Computed values

GGA-PBEsol predicts that CaSnNCl (No. 160) has a density of 4.266 g/cm³, a mean distance to the nearest neighbour of 2.474 Å, a lattice constant a of 3.499 Å, a lattice constant c of 22.93 Å and a mean distance from the Ca site to its 6 nearest neighbours of 2.564 Å.
GGA-PBEsol predicts that a 2D sheet of TiPtSe2Te2 (uniaxial strain of +4% parallel to the shortest primitive vector) has a calculated band gap of 0.00 eV.
GGA-PBEsol gives ordered GeTe0.5Se0.5 (No. 160) (-1% biaxial strain parallel to (0001)) a calculated smallest direct gap of 0.418 eV.
GGA-PBEsol predicts that Ba2TiSnO6 (No. 225) ((001) biaxial strain, ε_∥ = +2.4%, ε_⊥ = 0) has a lowest optical phonon at the zone centre (negative if imaginary) of 104.3 cm⁻¹, a mean electronic relative permittivity of 5.428, a long-wavelength refractive index (mean over directions) of 2.330 and a birefringence (extraordinary less ordinary index) of 0.001.